formula  symmetry  case  method  electronic DOS in a window of about ±0.2 eV centered on the Fermi energy [states/eV per atom]
La2Co3Ge  R-3m, no. 166  on the lattice of La2Rh3Ge  HSE06 hybrid DFT  0.584